LiAgAl<sub>2</sub>Te<sub>4</sub> (I-42m) by r²SCAN (remark: doubtful) -> direction-averaged hole mass m<sub>h</sub> (harmonic mean) 0.440 m₀
wolframite-type MgMoO4 (P2/c) by r2SCAN+D3(BJ) (remark: doubtful) -> direction-averaged hole mass m<sub>h</sub> (harmonic mean) 2.838 m₀